Computed values

## Au1 Ba1 Ga2 In1 (Imm2)
PBEsol results
remark: without LO-TO splitting
highest zone-center phonon frequency: 177 cm⁻¹

## B2 Pt3 Y1 (P6/mmm)
PBEsol results
remark: without LO-TO splitting
highest zone-center phonon frequency: 564 cm⁻¹

## In1 N2 Sc1 (Pmma)
PBEsol results
remark: without LO-TO splitting
highest zone-center phonon frequency: 588 cm⁻¹

## As3 Sb1 Sn2 Zn2 (C2), (001) plane strained biaxially by -2.4%, remaining dimensions unchanged
r²SCAN results
remark: without LO-TO splitting
highest zone-center phonon frequency: 250 cm⁻¹

## Ca1 Ga2 Li2 Sc1 (P3̄m1), (0001) plane strained biaxially by +4.5%, remaining dimensions unchanged
HSE06 results
remark: without LO-TO splitting
highest zone-center phonon frequency: 340 cm⁻¹

## Ag4 Br5 Na1 (I4/mmm), (001) biaxial strain, ε = -1.6%
PBEsol results
remark: without LO-TO splitting
highest zone-center phonon frequency: 200 cm⁻¹

## Al2 Cu1 Sc1 (P4/mmm)
PBEsol results
remark: without LO-TO splitting
highest zone-center phonon frequency: 363 cm⁻¹

## Cu2 Hg1 S2 Se1 Si1 Te1 (Cm)
PBEsol results
remark: without LO-TO splitting
highest zone-center phonon frequency: 445 cm⁻¹

## ScCuS2 (R-3m)
PBEsol results
remark: without LO-TO splitting
highest zone-center phonon frequency: 443 cm⁻¹

## Ca1 Mg1 (Pm3̄m)
r²SCAN results
remark: without LO-TO splitting
highest zone-center phonon frequency: 209 cm⁻¹

## L12-ordered Ni₃Co
r²SCAN results
remark: without LO-TO splitting
highest zone-center phonon frequency: 292 cm⁻¹

## BeAg2GeSe4 (I-4)
PET-OMat-S (machine-learned potential) results
remark: without LO-TO splitting
highest zone-center phonon frequency: 451 cm⁻¹